Calculated properties

formula, space group, functional, 450 nm reflectance [%], 550 nm reflectance [%], 633 nm reflectance [%], 650 nm reflectance [%]
KMo3Te3, P63/m, r2SCAN+rVV10, 43, 40, 38, 38
Ba3Mg3Sn8, Immm, r²SCAN, 51, 49, 46, 45
YNbSi, I4/mmm, r²SCAN, 49, 50, 48, 48
Ca2Ir3ZnAl4, P-4m2, r²SCAN, 55, 58, 67, 68